Computed values

According to r2SCAN+D3(BJ), NbV3S8 (#44) (remark: doubtful: the reference from which the result counts may be unsound) has a formation energy referenced to the P63/mmc phases of NbS2 and VS2 of 6.532 meV/atom.
At the r2SCAN+D3(BJ) level, NbVS4 (#12) (remark: doubtful: the reference from which the result counts may be unsound) shows a formation energy referenced to the P63/mmc phases of NbS2 and VS2 of 1.643 meV/atom.